We ran rVV10 on Sn substituting for Se (SnSe) (site 2 of 2) in gamma-InSe in R3m, rhombohedral (1 out of 14) and found that its computed E<sub>LUMO</sub> − E<sub>HOMO</sub> is 0.000 eV. When a neutral Sb vacancy defect (VSb) (site 1 of 4) in In<sub>6</sub>AlSb<sub>7</sub> in Imm2, orthorhombic (28 atoms/cell) is calculated with AM05, the computed E<sub>LUMO</sub> − E<sub>HOMO</sub> is 0.000 eV. When Ca substituting for La (CaLa) (19-fold site) in La<sub>2</sub>Ti<sub>2</sub>SiO<sub>9</sub> in C2/m, monoclinic (1 out of 4) is calculated with GW (G0W0 from r2SCAN), the computed E<sub>LUMO</sub> − E<sub>HOMO</sub> is 2.319 eV. When Mo substituting for Cu in stannite Cu2CdSiTe4 in I-42m (1 in 8) is calculated with r2SCAN+D3(BJ) (remark: doubtful: the moment doesn't fit the electron count, so bands are partly filled on this k-mesh), the computed E<sub>LUMO</sub> − E<sub>HOMO</sub> is 0.000 eV. When Sn substituting for Sc (SnSc) in La<sub>2</sub>ScTaO<sub>7</sub> in Imma, orthorhombic (1 out of 4) is calculated with DD-r2SCANH, the computed E<sub>LUMO</sub> − E<sub>HOMO</sub> is 0.000 eV, the net μ<sub>spin</sub> per cell is 1 Bohr magnetons and the maximum site-projected spin moment is 0.133 Bohr magnetons. When a neutral Sn-on-Se antisite (site 2 of 2) in Sn5GeSe6 in C2/m (36-atom cell) is calculated with HSE, the computed E<sub>LUMO</sub> − E<sub>HOMO</sub> is 0.000 eV. We ran LDA on a neutral N vacancy (site 4 of 5) in Ga3Al3N5P in Cm (36-atom cell) and found that its computed E<sub>LUMO</sub> − E<sub>HOMO</sub> is 0.000 eV. We ran HSE on Co substituting for Li (CoLi) in NaLiZnO<sub>2</sub> in C2/m, monoclinic (1 out of 6) and found that its computed E<sub>LUMO</sub> − E<sub>HOMO</sub> is 0.745 eV, its net μ<sub>spin</sub> per cell is 2 Bohr magnetons and its maximum site-projected spin moment is 2.230 Bohr magnetons.